compound  space group  case  observed  theory  remark  result
Sr8Ir4CoPd3  R3m  -  -  DFT (PBEsol)  -  ρ 6.059 g/cm3; mean nearest-neighbour distance 2.764 Å; a 8.626 Å; c-axis length 23.58 Å; ⟨dNN⟩ (Pd site, 3-fold coordination) 2.547 Å
In2Pb  Fm-3m  -  -  r2SCAN meta-GGA  -  ρ 7.374 g/cm3; mean nearest-neighbour distance 3.173 Å; a 7.328 Å; ⟨dNN⟩ (In site, 4-fold coordination) 3.173 Å
Co2IrPd  P21/m, no. 11  -  -  DFT (PBEsol)  -  ρ 13.67 g/cm3; mean nearest-neighbour distance 2.490 Å; a 4.565 Å; unit cell dimension b 2.633 Å; c-axis length 8.571 Å; β (conventional cell) 100.9 deg
MgIn2Se4  I-4  -  -  HSE06+D3  -  ρ 4.777 g/cm3; mean nearest-neighbour distance 2.580 Å; a 5.847 Å; c-axis length 11.59 Å; min. NN distance for In 2.591 Å
Bi3SbTe6  R3m, no. 160  -  -  r²SCAN+rVV10  -  ρ 7.276 g/cm3; mean nearest-neighbour distance 3.085 Å; a 4.372 Å; c-axis length 62.62 Å; ⟨dNN⟩ (Sb site, 6-fold coordination) 3.103 Å
Al2Mn5  R-3m, no. 166  -  -  DFT (PBEsol)  doubtful  ρ 6.871 g/cm3; mean nearest-neighbour distance 2.394 Å; a 3.991 Å; c-axis length 17.27 Å; avg. 1NN shell distance (Mn site) 2.565 Å
Mo3NbSe6Te2  P3m1, no. 156  -  -  r²SCAN+D3(BJ)  -  ρ 6.983 g/cm3; mean nearest-neighbour distance 2.579 Å; a 3.396 Å; c-axis length 26.41 Å; ⟨dNN⟩ (Nb site, 6-fold coordination) 2.666 Å
Na2Zn2BiAs  P-4m2  -  -  DFT (PBEsol)  -  ρ 5.491 g/cm3; mean nearest-neighbour distance 2.779 Å; a 4.603 Å; c-axis length 6.576 Å; ⟨dNN⟩ (Bi site, 8-fold coordination) 2.894 Å
Cu3Fe6PdRu2  P4/mmm, no. 123  -  -  DFT (PBEsol)  -  ρ 9.719 g/cm3; mean nearest-neighbour distance 2.532 Å; a 2.579 Å; c-axis length 21.43 Å; ⟨dNN⟩ (Ru site, 12-fold coordination) 2.559 Å
CsNiO2  Cmcm, no. 63  (001)-layered antiferromagnetic order  -  r2SCAN meta-GGA  -  ρ 4.269 g/cm3; mean nearest-neighbour distance 2.099 Å
Cd2Cu4GeS8Si  Amm2, no. 38  -  -  r2SCAN meta-GGA  -  ρ 4.466 g/cm3; mean nearest-neighbour distance 2.262 Å; a 7.747 Å; unit cell dimension b 7.751 Å; c-axis length 10.36 Å; ⟨dNN⟩ (Cd site, 4-fold coordination) 2.549 Å
Cu2Al  Immm  -  -  DFT (PBEsol)  doubtful  ρ 6.952 g/cm3
F6GeTe  R-3, no. 148  under an applied pressure of 15 GPa  -  DFT (PBEsol)  -  ρ 5.266 g/cm3; mean nearest-neighbour distance 2.065 Å; minimum first-shell distance around F 2.055 Å; largest F–ligand distance in the first coordination shell 2.134 Å; relative change in volume ΔV/V0 -37.05 %
As2In3La  P-3m1, no. 164  -  -  r2SCAN meta-GGA  -  ρ 7.013 g/cm3; mean nearest-neighbour distance 3.006 Å; a 5.127 Å; c-axis length 6.586 Å; avg. 1NN shell distance (In site) 3.172 Å
FeRh4  R-3m, no. 166  -  -  DFT (PBEsol)  -  ρ 11.82 g/cm3; mean nearest-neighbour distance 2.603 Å; a 2.657 Å; c-axis length 32.22 Å; ⟨dNN⟩ (Fe site, 12-fold coordination) 2.612 Å
S4ScTl2Y  P2/m, no. 10  -  -  HSE06 hybrid DFT  -  ρ 5.621 g/cm3; mean nearest-neighbour distance 2.788 Å; a 6.771 Å; unit cell dimension b 3.909 Å; c-axis length 7.821 Å; β (conventional cell) 106.7 deg
ZnPb4Se5  R-3m  -  -  HSE06 hybrid DFT  -  ρ 7.921 g/cm3; mean nearest-neighbour distance 2.974 Å; a 4.232 Å; c-axis length 52.27 Å; ⟨dNN⟩ (Zn site, 6-fold coordination) 2.793 Å
LiAg2MoO3F3  R3  -  -  HSE06 hybrid DFT  -  ρ 5.189 g/cm3; mean nearest-neighbour distance 1.977 Å; a 5.381 Å; c-axis length 16.22 Å; ⟨dNN⟩ (Ag site, 6-fold coordination) 2.485 Å
NiPt5  P4/mmm, no. 123  (110)-layered antiferromagnetic order  -  DFT (PBEsol)  -  ρ 20.09 g/cm3; mean nearest-neighbour distance 2.661 Å
SrBeSi  Pnma  -  -  DFT (PBEsol)  -  ρ 3.173 g/cm3; mean nearest-neighbour distance 2.506 Å; a 7.338 Å; unit cell dimension b 3.849 Å; c-axis length 9.244 Å; ⟨dNN⟩ (Be site, 4-fold coordination) 2.272 Å
AgCu  P21/m, no. 11  -  AgCu (amorphous): density 9.75 g/cm³ (metallic glass)  DFT (PBEsol)  -  ρ 10.12 g/cm3; mean nearest-neighbour distance 2.632 Å; a 2.732 Å; unit cell dimension b 4.432 Å; c-axis length 4.646 Å; β (conventional cell) 91.06 deg
Pb6SSe6TeZn2  I4mm, no. 107  -  -  r2SCAN meta-GGA  -  ρ 7.513 g/cm3; mean nearest-neighbour distance 2.770 Å; a 6.114 Å; c-axis length 23.74 Å; ⟨dNN⟩ (Zn site, 6-fold coordination) 2.898 Å
AgRe2  Fmmm, no. 69  -  -  r2SCAN meta-GGA  -  ρ 16.83 g/cm3; mean nearest-neighbour distance 2.619 Å; a 2.884 Å; unit cell dimension b 4.540 Å; c-axis length 14.47 Å; ⟨dNN⟩ (Re site, 14-fold coordination) 2.901 Å
HfZr4Se5Te5  P3m1  -  -  r²SCAN+rVV10  -  ρ 6.155 g/cm3; mean nearest-neighbour distance 2.773 Å; a 3.887 Å; c-axis length 32.50 Å; ⟨dNN⟩ (Zr site, 6-fold coordination) 2.779 Å
AsBiLu4Sb2  R3m, no. 160  R3m ordering, 20% unlike pairs  -  r2SCAN meta-GGA  -  ρ 9.420 g/cm3; mean nearest-neighbour distance 2.975 Å
AgCoLa2  P4/mmm, no. 123  -  -  r2SCAN meta-GGA  -  ρ 7.644 g/cm3; mean nearest-neighbour distance 3.088 Å; a 3.551 Å; c-axis length 7.661 Å; min. NN distance for Ag 3.317 Å
MgRu3Ta8  P4/mmm, no. 123  -  -  r2SCAN meta-GGA  -  ρ 14.46 g/cm3; mean nearest-neighbour distance 2.780 Å; a 3.201 Å; c-axis length 19.89 Å; ⟨dNN⟩ (Mg site, 8-fold coordination) 2.916 Å
CoPt5Zn4  P4/mmm, no. 123  -  -  DFT (PBEsol)  -  ρ 15.60 g/cm3; mean nearest-neighbour distance 2.642 Å; a 2.795 Å; c-axis length 17.65 Å; ⟨dNN⟩ (Co site, 12-fold coordination) 2.670 Å
CdPb4Se5  I4/mmm, no. 139  -  -  DFT (PBEsol)  -  ρ 8.116 g/cm3; mean nearest-neighbour distance 2.889 Å; a 4.278 Å; c-axis length 29.87 Å; ⟨dNN⟩ (Pb site, 6-fold coordination) 3.033 Å
Hf4B2GeZn  P-6m2  -  -  r2SCAN meta-GGA  -  ρ 10.59 g/cm3; mean nearest-neighbour distance 2.486 Å; a 3.409 Å; c-axis length 13.61 Å; ⟨dNN⟩ (B site, 6-fold coordination) 2.355 Å
Mn4Se2SnTe3  I-4m2, no. 119  -  -  r2SCAN meta-GGA  -  ρ 4.620 g/cm3; mean nearest-neighbour distance 2.682 Å; a 4.420 Å; c-axis length 32.35 Å; ⟨dNN⟩ (Sn site, 4-fold coordination) 3.078 Å
Al6As5BP2  Imm2, no. 44  -  -  r2SCAN meta-GGA  -  ρ 3.472 g/cm3; mean nearest-neighbour distance 2.367 Å; a 3.861 Å; unit cell dimension b 3.870 Å; c-axis length 39.00 Å; ⟨dNN⟩ (B site, 4-fold coordination) 2.219 Å